am-InGaZnO$_{4}$, O atom (bonded to 2 In and 1 Ga; 3.98 Å from the defect) at an O vacancy holding two H (charge +2; as one H on metal and a hydroxyl; the missing O was bonded to 2 Ga and 1 Zn; nearest metals Ga at 2.0 Å, Zn at 2.1 Å, Ga at 2.5 Å, Ga at 3.1 Å and In at 3.4 Å) by r2SCAN meta-GGA (remark: such values missed their lab check; a learned potential made the glass) => NQCC C_Q for ¹⁷O 3.99 MHz, asymmetry parameter η of the electric field gradient tensor 0.01